the aqueous cleavage of the Si-N bond of SiF3-NHSi(OH)3 (a cluster model of silicon nitride) by acid hydrolysis with H3O⁺, 3 further explicit waters, etchant at 1 mol/L, an alternative to the lowest path found, associative path by r²SCAN-D4/SMD//B3LYP-D4 (remark: this method missed its lab check; ωB97M-V's Si-N barriers are far below those from measured etch rates) -> activation free energy at 25 °C (largest rise from the reactants or any earlier minimum) 49.9 kJ mol⁻¹
amorphous indium gallium zinc oxide with an atomic ratio of In:Ga:Zn = 3:1:1, Zn atom (bonded to 4 O; 2.51 Å from the defect) at interstitial H (charge -1; as a hydroxyl; nearest metals Zn at 2.3 Å, In at 2.5 Å, Zn at 2.5 Å, In at 2.7 Å and In at 3.0 Å) by HSE06 on r²SCAN geometries (remark: such values missed their lab check; a learned potential made the glass; metals trap two of the electrons, and in HSE06 such forms are almost never as stable as charge +1) -> nuclear quadrupole coupling constant C_Q of ⁶⁷Zn -31.3 MHz
loss of one Cl atom from adsorbed RhCl₃ to the Rh(111) surface, leaving RhCl₂* and Cl*, at an oxygen precoverage of 9.9 atoms per nm², lateral cell area: 1.01 nm² by rev-vdW-DF2 (remark: this method missed its lab check on clean surfaces' barriers; the layer rearranges into a higher form than its reference, and a lower one may exist; the search may have missed a lower arrangement of the layer) -> activation energy from the adsorbed reactant 0.63 eV, activation energy of the reverse reaction from the separately adsorbed products 0.26 eV, energy of the activated complex relative to the reactant in the gas phase -1.85 eV
a-Ga-Zn-O (cation ratio Ga:Zn = 1:1), O atom (bonded to 2 Ga and 1 Zn at 1.79 to 1.94 Å), defect-free, quenched sample 4 by r²SCAN (remark: such values missed their lab check; a learned potential made the glass) -> ¹⁷O NMR quadrupolar coupling parameter C_Q 5.46 MHz, EFG asymmetry parameter η 0.56
molybdenite (molybdenum disulphide) (space group #194), nearest-neighbor N<sub>S</sub>–Nb<sub>Mo</sub> pair, 2H polytype, at the measured lattice, charge -1, Cs symmetry, local vibrational mode: the 3rd highest of 4 by GGA-PBEsol -> mode frequency (harmonic) 538 cm-1
protolysis transition state (NbBr₅ + (CH₃)₂NNH₂ → Nb(CH₃N(CH₃)NH)Br₄ + HBr, gas phase), S = 0 pathway by ωB97X-D3(BJ) -> magnitude of ν<sub>imag</sub> 856 cm-1, net charge of the first reactant fragment from Hirshfeld population analysis -0.25 e
clean (10-10) facet of GaN, etch step F2(g) → 2 F (each on 1 Ga) (F2 breaking its F-F bond), 0.99 nm² cell by HSE06-D3(BJ)//r²SCAN+rVV10 (remark: not checked against measurements) -> energy of reaction (infinitely separated reactants to product) -5.62 eV
adsorbed TaI<sub>5</sub> reacting with adsorbed H to give adsorbed TaI<sub>4</sub> plus adsorbed HI on the Si-terminated (10-12) surface of TaSi<sub>2</sub> precovered with 13.8 H per nm², 1.53 nm² cell by RPBE//rev-vdW-DF2 (remark: the surface itself rearranges; the layer rearranges into a higher form than its reference, and a lower one may exist; only an estimate, as no saddle converged) -> activation energy relative to the separately adsorbed reactants 2.04 eV
tungsten (space group #229), ordered alloy with Cd substituting for 1 of 16 W atoms, neutral W15Cd cell of symmetry Pm-3m, in tension along [100], other stresses relaxed by r²SCAN -> lateral strain ε<sub>lat</sub> normal to the plane containing the load axis and [010] at 15% longitudinal tensile strain -4.9 %, lateral strain ε<sub>lat</sub> normal to the plane containing the load axis and [010] at 17.5% longitudinal tensile strain -5.8 %, lateral strain ε<sub>lat</sub> normal to the plane containing the load axis and [010] at 18.8% longitudinal tensile strain -6.3 %, lateral strain ε<sub>lat</sub> normal to the plane containing the load axis and [010] at 20% longitudinal tensile strain -6.9 %
wurtzite AlN (space group P63mc), Be on Al's site next to C on N's site, charge +1, spin 1/2, about Cs symmetry, nucleus: Al with 3 N at 1.85 to 1.91 Å and 1 C at 2.23 Å, 2.23 Å from the atom with the most spin, mean of 2 alike by r²SCAN on HSE06 geometries (remark: this charge is never the stable one) -> ²⁷Al C<sub>Q</sub> 11.8 MHz, spin-up minus spin-down electron count in the atom's Voronoi cell 0.060 electrons
bare, unpassivated amorphous HfO<sub>2</sub>, O atom (in C2H5O; bonded to C, and to Hf of the surface; accepting an H bond from O) of reacted EtOH (split into C2H5O (on Hf) and H (on O)), coverage 0.84 per nm² by r²SCAN+rVV10 (remark: one small patch, and a learned potential made the glass; other products may be lower) -> bonded O–C distance 1.42 Å, r(O_ads–Hf_surf) 2.00 Å, H-to-acceptor distance in the hydrogen bond received from oxygen 1.60 Å, vertical position with respect to the top non-H surface atom prior to adsorption 0.1 Å
α-cristobalite SiO2(101) with 4.9 single silanols per nm², etch step (*O)SiF3 + HF(g) + NH3(g) → *OH + NH3(g) + SiF4(g) (HF breaking the last Si-O back bond, with NH3 as the proton's relay), 1.63 nm² cell by r²SCAN+rVV10 (remark: this method missed its lab check on barriers; a barrierless path may exist; a higher saddle may lie on the way; a lower path may exist; the saddle covers only a later part of the step) -> E(TS) − E(separated reactants) -1.16 eV